First-principles data

Within r2SCAN, an In atom (bonded to 5 O; 2.85 Å from the defect) at interstitial H (charge -1; as a hydroxyl; nearest metals Zn at 2.4 Å, Zn at 2.6 Å, In at 2.8 Å, In at 2.8 Å and In at 2.9 Å) in am-InGaZnO4 (remark: not checked against measurements; a learned potential made the glass; it may ionize in a larger cell; metals trap two of the electrons, and in HSE06 such forms are almost never as stable as charge +1; without the cell's charged background, about 0.2 eV higher per unit of positive charge; with the core hole its sign may differ) is found to have an initial-state contribution to the In 1s binding energy shift from the average over In atoms in the defect-free film of 0.44 eV and an initial-state In 1s core-level binding energy shift relative to the same atom in the defect-free structure of 0.37 eV.